Simulation summary

formula & symmetry & system & method & E$_{AFM}$ − E$_{FM}$ (RPA) [meV per magnetic atom] \\
\hline
SrNi4O8 & R-3m & u: 2.0 & the RPA on the spins' coupling (on r²SCAN+U's orbitals) & -5 \\